Computed values

Formula & Space group & System & measured & Theory & Remark & Work function [eV] \\
\hline
TaZrN & - & (100)-oriented film, thickness of about 8 Å, with substitution of the outermost Zr by Al & - & AM05 & - & 3.96 \\
RuAl & - & (110)-oriented film, thickness of about 12 Å, with substitution of the outermost Al by Zr & - & r2SCAN meta-GGA & - & 4.46 \\
Te & P3$_{1}$21 & (0001) slab, 4.0 Å thick film & Te (P3121): work function 4.7 eV (contact potential) & DFT-LDA & - & 4.29 \\
FeCoNi & P2/m & (001) slab, 18.2 Å thick film & - & DFT (PBE) & - & 4.99 \\
Sc$_{2}$Ni$_{2}$Sn & P4/mbm & (100) slab, 10.7 Å thick film & - & r2SCAN meta-GGA & - & 3.19 \\
BeAlB & F-43m & (110) surface, 7.0 Å film & - & PBE+D3(BJ) & - & 4.44 \\
ScAg$_{2}$Al & Fm-3m & (110) slab, 4.6 Å thick film & - & DFT (PBEsol) & - & 3.99 \\
NbW & Cmmm & (010) slab, 20.5 Å thick film & - & PBEsol+SOC & - & 4.67 \\
HfMoCN & P3m1 & (11-20) slab, 7.5 Å thick film & - & r2SCAN meta-GGA & - & 4.10 \\
Co2Pd & P-3m1 & (11-20) surface, 3.9 Å film & - & DFT (PBE) & - & 4.53 \\
Ba$_{3}$Cd$_{2}$Sb$_{4}$ & C2/m & (010) slab, 9.9 Å thick film & - & DFT (PBEsol) & doubtful & 3.39 \\
RhCo & Pmmn & (100) slab, 5.2 Å thick film & - & DFT-LDA & - & 5.01 \\